Computed values

With r2SCAN meta-GGA, we obtain for a substitutional aluminum impurity at the gallium site (4-fold site) in Ga4CoRuSc3 in P3 (1 of 12 replaced) a ΔE_sub of 0.0 eV. As measured, MnAl (τ, P4/mmm) has an ordered moment of 1.94 μB (for Mn). With HSE06 hybrid DFT, we obtain for MnAl in P4/mmm a density of states within about 0.4 eV of the Fermi energy of 0.443 states/eV per atom, a spin polarization P close to the Fermi level of -44.91 % and a largest local magnetic moment (spin contribution) of 3.506 μB. With DD-r2SCANH, we obtain for Sr2B2S5 in P1 a calculated largest eigenvalue gap in the neighborhood of the Fermi level of 4.781 eV and a calculated energy gap between occupied and unoccupied states of 4.781 eV. Calculations on a substitutional rhodium impurity at the titanium site in C54-TiSi2 (1 of 12 replaced) with PET-MAD-S 1.6 (machine-learned potential) yield a ΔE_sub of 1.0 eV. Calculations on the (001) surface of Zr2YN3 in I4/mmm (slab thickness = 7.0 Å) with DFT-LDA (remark: doubtful: it includes the strain energy of another functional's geometry) yield a surface energy σ of 2.0 J/m2. Calculations on the (101) surface of Cu2Ba3O6 in I4/mmm (slab thickness = 3.8 Å) with optPBE-vdW (remark: doubtful: it includes the strain energy of another functional's geometry) yield a surface energy σ of 0.8 J/m2. Calculations on a substitutional cobalt impurity at the germanium site in Hf5Ge3 in P6_3/mcm (1 of 12 replaced) with HSE06 hybrid DFT yield a density of states within about 0.4 eV of the Fermi energy of 0.421 states/eV per atom. Calculations on Ag substituting for Pd (12-fold site) in La3Pd5Si in C2/m (1 in 20) with r2SCAN meta-GGA yield a density of states within about 0.4 eV of the Fermi energy of 0.481 states/eV per atom. With HSE06 hybrid DFT, we obtain for a neutral tungsten vacancy (site 1 of 3) in MoW7 in R-3m (in the tungsten-rich limit, using a cell of 32 atoms) (remark: doubtful: it includes the strain energy of another functional's geometry) an E_form of 4.1 eV. Calculations on the (10-10) surface of NaICl2 in P6_3/mmc (slab thickness = 3.8 Å) with DFT (PBEsol) yield an ionization energy of 5.9 eV. Calculations on the (100) surface of orthorhombic AlGdO3 (slab thickness = 5.3 Å) with DFT (PBEsol) yield a largest local magnetic moment (spin contribution) of 6.845 μB. With WC, we obtain for PtSn4 in Ccce (remark: doubtful) a density of states within about 0.4 eV of the Fermi energy of 0.402 states/eV per atom.